First-principles data

We ran r2SCAN+rVV10 with HSE06 band edges on a P dopant on a Se site (PSe) in tetragonal barium selenide (BaSe3) in P-421m, #113 (2c site (0, 0.5, 0.17), most favorable growth conditions for this defect) and found that its formation energy with Fermi level in mid gap is 1.35 eV. We ran HSE06 hybrid DFT on V on Cu's site in Cu2AlBSe4 in I-4 (site 2a at 0 0 0) and found that its transition level above valence band (+1/0) is 1.64 eV, its transition level below conduction band (+1/0) is 1.00 eV, its transition level above valence band (0/-1) is 1.97 eV, its transition level below conduction band (0/-1) is 0.66 eV, its transition level above valence band (-1/-2) is 2.44 eV and its transition level below conduction band (-1/-2) is 0.19 eV. We ran r2SCAN meta-GGA on the orthorhombic intermetallic VAu5 (110) surface in Cmmm, #65 (outermost layer half a layer of Au, subsurface Au and Au) and found that its surface energy is 1.23 J/m2. When a vacancy on the N sublattice (VN) in monoclinic ordered Sc0.25Al0.75N in Cm, #8 (Wyck. 2a, frac. coords. 0.3 0 0.29) is calculated with r2SCAN with HSE06 band edges (remark: further charges may be stable), the emission width at 300 K (electron capture at charge +2) is 0.55 eV. When MnIn2Se2S2 in R3m is calculated with r2SCAN+rVV10, the exfoliation energy is 30.9 meV/Å², the exfoliation energy is 62 meV/atom, the layer states at Fermi level is 0.15 per eV per atom, the layer band overlap is 0.32 eV and the layer step in vacuum level is 1.94 eV. When the tetragonal As2GeMg (001) surface in I-42d, #122 (outermost layer half a layer of As, subsurface MgGe, from the bulk band edges) is calculated with r2SCAN meta-GGA, the ionization energy is 5.29 eV. When the L21 AlNi2V (111) surface (outermost layer half a layer of Al, subsurface Ni) is calculated with r2SCAN meta-GGA, the surface energy is 2.31 J/m2. When a Si dopant on an Al site (SiAl) in monoclinic AlCuSeTe in Cc, #9 is calculated with r2SCAN with HSE06 band edges, the zero phonon line (hole capture at charge 0) is 1.43 eV, the relaxation energy (hole capture at charge 0) is 0.32 eV, the mean phonon energy (hole capture at charge 0) is 21 meV, the lower bound on the Huang Rhys factor (hole capture at charge 0) is 14.9, the classical barrier to nonradiative capture (hole capture at charge 0) is 0.98 eV and the emission peak if radiative (hole capture at charge 0) is 1.12 eV. We ran r2SCAN with HSE06 band edges on H in an interstitial position (H_i) in w-BN in P63mc, #186 (remark: further charges may be stable) and found that its transition level above valence band (+1/-1) is 3.71 eV and its transition level below conduction band (+1/-1) is 2.83 eV. We ran r2SCAN with HSE06 band edges on a vacancy on the Si sublattice (VSi) in orthorhombic barium silicide (Ba2Si) in Pnma, #62 (remark: further charges may be stable) and found that its transition level above valence band (+2/+1) is 0.29 eV, its transition level below conduction band (+2/+1) is 0.01 eV, its transition level above valence band (+1/0) is 0.30 eV and its transition level below conduction band (+1/0) is 0.00 eV. We ran HSE06 hybrid DFT on Mg migration by the interstitial mechanism in Ge in Fd-3m (diamond-cubic, charge +2) and found that its migration barrier (in all three dimensions) is 0.80 eV. When the (10-11) face of trigonal calcium nickel copper silicide (Ca2Ni3CuSi2) in P3m1, #156 (outermost layer half a layer of Ni, subsurface Si) is calculated with r2SCAN meta-GGA, the work function is 4.37 eV. We ran r2SCAN+rVV10 with HSE06 band edges on Cd vacancy in Cd2SeS in P3m1 (site 1b at 1/3 2/3 0.48) (remark: further charges may be stable) and found that its emission width at 300 K (electron capture at charge -1) is 0.32 eV. We ran r2SCAN meta-GGA on the (103) face of tetragonal lanthanum rhodium aluminum germanide (La2RhAl4Ge2) in I4/mmm, #139 (outermost layer La, subsurface Al) and found that its work function is 2.87 eV. We ran r2SCAN+rVV10 with HSE06 band edges on O on P's site in orthorhombic SiP2 in Pbam (site 4g at 0.17 0.3 0) and found that its unpaired electrons (charge +1) is 0.00, its unpaired electrons (charge 0) is 1 and its unpaired electrons (charge -1) is 0.00. We ran HSE06 hybrid DFT on a Ge interstitial (Ge_i) in monoclinic GeS3Sn in P21/c, #14 (remark: further charges may be stable) and found that its transition level above valence band (+2/0) is 1.28 eV and its transition level below conduction band (+2/0) is 0.89 eV.